DFT results

With r²SCAN, we obtain for Ti6CO2N3 (C2/m, no. 12) a free-carrier plasma energy without interband screening of 4.16 eV, a lowest principal unscreened plasma frequency of 3.09 eV, a lowest bulk plasmon energy of 12.43 eV, a quasi-static Q_LSPR (−ε1/ε2) at 633 nm of 1.3, a solar-weighted absorptance of an optically thick sample of 31 % and a T_lum (film thickness 10 nm) of 46 %. With r²SCAN, we obtain for Y2Ni4RhGe3 (P-4m2, no. 115) a product of resistivity and electron mean free path along the least favourable axis of 25.3 ×10⁻¹⁶ Ω m². With r²SCAN, we obtain for Y3Co13B2 (P6/mmm, no. 191) a net spin moment of 0.97 μ_B/atom. Calculations on Sr2Mg2In3 (Cmcm) with r²SCAN yield an enthalpy of formation of -0.42 eV per atom.